Simulation summary

Formula & Space group & Case & Theory & S (n-type, 10²¹ cm⁻³, 300 K, 1/τ ∝ DOS) [μV/K] & Seebeck coefficient at 300 K and a hole concentration of 10²¹ cm⁻³ with a scattering rate proportional to the density of states [μV/K] \\
\hline
NaSbTe2 & R-3m & temperature: 300, doping: 21 & scattering in proportion to the density of states in r²SCAN with spin-orbit coupling & -21 & 107 \\